DFT-HSE06 gives the (100) face of Rh2InP (space group No. 59) (5.3 Å thick layer) a workfunction of 4.7 eV. r2SCAN+D3(BJ)-ATM predicts that the (10-10) face of TaWN (space group No. 157) (9.0 Å thick layer) has a workfunction of 4.3 eV. DFT-PBEsol predicts that the (100) face of BaMg2AgZn (space group No. 107) (9.1 Å thick layer) has a workfunction of 3.2 eV. DFT (LDA) predicts that the (010) face of Ir3Zn2Ga (space group No. 65) (19.1 Å thick layer) has a workfunction of 5.2 eV.